| crystal | space group | case | functional | result |
|---|---|---|---|---|
| ScTa$_2$N$_3$ | R$\bar{3}$m | - | r2SCAN meta-GGA | volume 10.7 Å³/atom |
| LiPrO$_2$ | P2$_1$/c | - | r2SCAN meta-GGA | Fröhlich coupling α of the electrons 3.38; binding of the electrons' large polaron 241.8 meV; Fröhlich coupling α of the holes 3.73; binding of the holes' large polaron 268.4 meV; mean energy of the longitudinal polar phonons 68 meV; electronic permittivity behind the polarons 4.13 |
| Fe$_2$CoNi | Fm$\bar{3}$m | compare: mixture | RPBE against the same mixture relaxed again | energy in RPBE above the mixture of its competing phases 87 meV per atom |
| Sc4SnSb3 | Pm-3m | spin-orbit: if heavy | the bands' velocities (r2SCAN, with PBEsol's spin-orbit correction) | plasma energy in r2SCAN, with any correction for spin-orbit coupling 3.13 eV |
| WBe$_2$ | Fd$\bar{3}$m | (311) surface plane | r2SCAN meta-GGA | work function 4.51 eV |
| BaCa$_2$MgCd$_5$AsP$_5$ | Cm | - | r2SCAN meta-GGA | calculated band gap 1.31 eV |
| HfGeSi | Cmcm | - | phonons alone in r2SCAN, at 300 K | mean free path of electrons at 300 K in r2SCAN 11.7 nm |
| majindeite (Mg$_2$Mo$_3$O$_8$) | - | - | Boltzmann equation in r2SCAN+U | share of the lattice thermal conductivity that is tunnelling between modes in r2SCAN+U at 300 K 2 %; ratio of the best direction's lattice thermal conductivity to the worst's at 300 K by the Boltzmann equation in r2SCAN+U 1.87; lattice thermal conductivity in its worst direction at 300 K by the Boltzmann equation in r2SCAN+U 12.07 W/(m K); mean width of the phonons, as a share of their frequency, in r2SCAN+U at 300 K 0.8 %; mean lattice thermal conductivity at 300 K by the Boltzmann equation in r2SCAN+U 19.11 W/(m K) |
| MnCu$_3$ | Pm$\bar{3}$m | (211) surface plane | r2SCAN meta-GGA | surface energy 1.65 J/m2 |
| Sr$_2$PtAs$_2$ | Cmc2$_1$ | - | r2SCAN+rVV10 | calculated band gap 0.84 eV |
| Ge$_4$Se$_3$S | R3m | temperature: 600, bands: hse06, carriers: holes, doping: 19 | phonons at Γ and the response to a field (r2SCAN+rVV10) | static permittivity, as AMSET was given it 25.3; polar phonon's effective energy 30 meV |
| TiNbRu2 | Fm-3m | (221) surface | r2SCAN meta-GGA | work function 4.04 eV |
| ZnBeSe$_2$ | R3m | - | r2SCAN+rVV10 | volume 19.7 Å³/atom |
| TlGa$_3$Al$_4$I$_{16}$ | P2 | - | Meep, on r2SCAN with the gap of HSE06 | wire-grid extinction ratio at 193 nm 42.6 dB; wire-grid transmittance at 193 nm 29 % |
| Sn2TeS | Pmn21 | - | HSE06 hybrid DFT | energy of formation -0.32 eV/atom |
| NaRaH$_3$ | Imma | - | r2SCAN meta-GGA | density 5.08 g/cm³; energy above competing phases -1 meV/atom; cohesive energy 2.35 eV/atom |